{"compound": "H/Si(001)-(2×1) with one subsurface P atom under the active site", "system": "reaction PH3(g) + H* → PH2* + H2(g) (exchange with a surface group; the two bonds swap partners) at a surface Si atom, surface supercell of 2.36 nm²", "method": "transition-state theory on r2SCAN+rVV10", "remark": "not checked against measurements", "log10 of the reaction rate per free site in s⁻¹ from the gas at 1 Torr and 400 °C": -9.3, "log10 of the reaction rate per free site in s⁻¹ from the gas at 1 Torr and 600 °C": -6.2, "log10 of the reaction rate per free site in s⁻¹ from the gas at 1 Torr and 800 °C": -4.3, "log10 of the reaction rate per free site in s⁻¹ from the gas at 1 Torr and 1000 °C": -2.9}
{"compound": "α-cristobalite SiO2(101) surface with a single-silanol density of 4.9 nm⁻²", "system": "reaction O-Hf(C5H5)(NMe2)2* + NH2 → O-Hf(C5H5)(NMe2)(NMeCH2)* + NH3 (hydrogen abstraction by a radical; following O-H* + HfCp(NMe2)3 → O-Hf(C5H5)(NMe2)2* + HNMe2; the grafted Hf is bonded to one O of the surface), surface supercell of 1.63 nm²", "method": "transition-state theory on ωB97M-V//r2SCAN+rVV10", "remark": "not checked against measurements; depends on whether the radical takes a hydrogen bond", "log10 of the reaction rate per free site in s⁻¹ from the gas at 1 Torr and 100 °C": 1.2, "log10 of the reaction rate per free site in s⁻¹ from the gas at 1 Torr and 200 °C": 1.6, "log10 of the reaction rate per free site in s⁻¹ from the gas at 1 Torr and 300 °C": 1.9, "log10 of the reaction rate per free site in s⁻¹ from the gas at 1 Torr and 400 °C": 2.1}
{"compound": "amorphous Si3N4 with 4.3 NH2 and 4.3 NH per nm²", "system": "etch step (*N)2(*NH)Si(NH2) + HF(g) → (*N)2(*NH)SiF + NH3(g) (HF replacing NH2), at the Si that starts bonded to N at 1.71, N at 1.71, N at 1.81 and N at 1.85 Å, whose 1.71 Å bond breaks, 1.16 nm² cell", "method": "transition-state theory on r2SCAN+rVV10", "remark": "this method missed its lab check on barriers; its edge-sharing tetrahedra may be unusually reactive; one patch of a glass that a learned potential made; one site of one small amorphous model; other bonds change too; the surface is metastable, as it has a lower form", "log10 of the reaction rate per free site in s⁻¹ from the gas phase at 1 Torr and 250 °C": 0.1, "log10 of the reaction rate per free site in s⁻¹ from the gas phase at 1 Torr and 600 °C": 0.9}
{"compound": "fluorinated β-Ga2O3(010) with 11.6 F/nm²", "system": "ligand transfer F* + CCl4 → Cl* + CFCl3, which hands Cl to a top Ga atom (originally bonded to 3 F and 2 O), cell area 1.37 nm²", "method": "transition-state theory on rev-vdW-DF2//r2SCAN+rVV10", "remark": "r2SCAN+rVV10 missed its lab check on barriers; the saddle may be that of another motion; the surface is metastable, as it has a lower form", "log10 of the reaction rate per free site (s⁻¹) from the gas at 1 Torr and 150 °C": 1.5, "log10 of the reaction rate per free site (s⁻¹) from the gas at 1 Torr and 250 °C": 1.6, "log10 of the reaction rate per free site (s⁻¹) from the gas at 1 Torr and 350 °C": 1.7, "log10 of the unimolecular rate constant in s⁻¹ at 150 °C, adsorbed state to transition state": 8.0, "log10 of the unimolecular rate constant in s⁻¹ at 250 °C, adsorbed state to transition state": 9.0, "log10 of the unimolecular rate constant in s⁻¹ at 350 °C, adsorbed state to transition state": 9.6}
{"compound": "otherwise H-terminated Si(001)-(2×1)", "system": "reaction SiHCl3(g) → SiHCl2* + Cl* (dissociative adsorption; SiHCl2 goes to the Ge atom and Cl to the Si atom) at neighbouring atoms of two dimers in one row (bare Si and bare Ge), surface supercell of 2.36 nm²", "method": "transition-state theory on RPBE//r2SCAN+rVV10", "remark": "r2SCAN+rVV10 missed its lab check on barriers", "log10 of the reaction rate per free site in s⁻¹ from the gas at 1 Torr and 400 °C": -2.6, "log10 of the reaction rate per free site in s⁻¹ from the gas at 1 Torr and 600 °C": -1.6, "log10 of the reaction rate per free site in s⁻¹ from the gas at 1 Torr and 800 °C": -1.0, "log10 of the reaction rate per free site in s⁻¹ from the gas at 1 Torr and 1000 °C": -0.5}
{"compound": "clean GaAs(001)-β2(2×4)", "system": "reaction Ga(CH3)3(g) → Ga(CH3)2* + CH3* (dissociative adsorption) at the two atoms of one dimer (bare As and bare As), topmost dimer, cell area 2.55 nm²", "method": "transition-state theory on rev-vdW-DF2//r2SCAN+rVV10", "remark": "r2SCAN+rVV10 missed its lab check on barriers; a barrierless path may exist", "log10 of the reaction rate per free site in s⁻¹ from the gas at 1 Torr and 400 °C": -5.4, "log10 of the reaction rate per free site in s⁻¹ from the gas at 1 Torr and 550 °C": -4.2, "log10 of the reaction rate per free site in s⁻¹ from the gas at 1 Torr and 700 °C": -3.3, "log10 of the rate coefficient in s⁻¹ for crossing the barrier out of the adsorbed state at 400 °C": 3.1, "log10 of the rate coefficient in s⁻¹ for crossing the barrier out of the adsorbed state at 550 °C": 4.9, "log10 of the rate coefficient in s⁻¹ for crossing the barrier out of the adsorbed state at 700 °C": 6.1}
{"compound": "clean Ge(001)-2x1", "system": "reaction GeH4(g) → GeH3* + H* (dissociative adsorption; GeH3 goes to the Ge atom and H to the Ga atom) at the two atoms of one dimer (bare Ge and bare Ga), surface supercell of 2.56 nm²", "method": "transition-state theory on HSE06-D3(BJ)//r2SCAN+rVV10", "remark": "r2SCAN+rVV10 missed its lab check on barriers; a lower path may exist", "log10 of the reaction rate per free site in s⁻¹ from the gas at 1 Torr and 300 °C": -0.6, "log10 of the reaction rate per free site in s⁻¹ from the gas at 1 Torr and 400 °C": 0.0, "log10 of the reaction rate per free site in s⁻¹ from the gas at 1 Torr and 500 °C": 0.4, "log10 of the rate coefficient in s⁻¹ for crossing the barrier out of the adsorbed state at 300 °C": 4.6, "log10 of the rate coefficient in s⁻¹ for crossing the barrier out of the adsorbed state at 400 °C": 5.7, "log10 of the rate coefficient in s⁻¹ for crossing the barrier out of the adsorbed state at 500 °C": 6.5}
{"compound": "Si(111)-H surface", "system": "reaction GaCl3(g) + H* → GaCl2* + HCl(g) (exchange with a surface group; the two bonds swap partners) at a surface Si atom, surface supercell of 1.15 nm²", "method": "transition-state theory on ωB97M-V//r2SCAN+rVV10", "remark": "not checked against measurements", "log10 of the reaction rate per free site in s⁻¹ from the gas at 1 Torr and 400 °C": -5.7, "log10 of the reaction rate per free site in s⁻¹ from the gas at 1 Torr and 600 °C": -3.8, "log10 of the reaction rate per free site in s⁻¹ from the gas at 1 Torr and 800 °C": -2.6, "log10 of the reaction rate per free site in s⁻¹ from the gas at 1 Torr and 1000 °C": -1.7, "log10 of the rate coefficient in s⁻¹ for crossing the barrier out of the adsorbed state at 400 °C": 1.4, "log10 of the rate coefficient in s⁻¹ for crossing the barrier out of the adsorbed state at 600 °C": 4.1}